First-principles data

Crystal  Space group  System  Functional  Remark  Result
(010) Al$_3$PAsSb surface  Cm, No. 8  6.1 Å thick film  PBEsol  -  surface energy 0.80 J m⁻²
B$_4$PN$_3$  P$\bar{4}$3m, No. 215  $\mathrm{Va_{P}}^{0}$ center, supercell of 64 atoms  r2SCAN  -  calculated largest gap near E$_F$ 2.107 eV; calculated energy separation between the highest filled and lowest empty states 0.000 eV
C15 Laves phase BaPd$_2$  -  $\mathrm{N_{i}}^{0}$ center, supercell of 24 atoms  PBE  doubtful  DOS within ~0.4 eV of E$_F$ 0.313 states/eV per atom
GeCrTe$_3$  -  atomically thin sheet  HSE06  -  calculated largest gap near E$_F$ 1.145 eV; calculated energy separation between the highest filled and lowest empty states 1.145 eV; maximum site-projected spin moment 3.451 μB
Hg5Se2Te3  Imm2  (100) surface, 4.6 Å film  revPBE+D3  doubtful: it includes the strain energy of another functional's geometry  surface energy 0.33 J m⁻²
ordered Ge$_{0.75}$Si$_{0.25}$O$_2$  Cmmm, No. 65  $\mathrm{N_{O}}$ center (site 3 of 3), 1 out of 16  SCAN  -  total magnetic moment per cell 1 μB; maximum site-projected spin moment 0.628 μB
La3YO6  P3m1  (11-20) surface, 7.7 Å film  PBEsol  -  surface energy 1.08 J m⁻²
Co$_3$Fe  Pm$\bar{3}$m, No. 221  -  r2SCAN  -  net magnetization 2.04 Bohr magnetons per atom
palladosilicide (Pd$_2$Si)  -  -  PBEsol  -  DOS within ~0.4 eV of E$_F$ 0.216 states/eV per atom
WAlAs  I4mm, No. 107  -  PBEsol  -  formation energy -0.15 eV per atom
(001) PdTe$_2$ surface  Pa$\bar{3}$, No. 205  10.2 Å thick film  PBEsol  doubtful: it includes the strain energy of another functional's geometry  surface energy 0.48 J m⁻²
GePb$_3$C$_3$Sn  P3m1, No. 156  -  PBEsol  -  DOS within ~0.2 eV of E$_F$ 0.185 states/eV per atom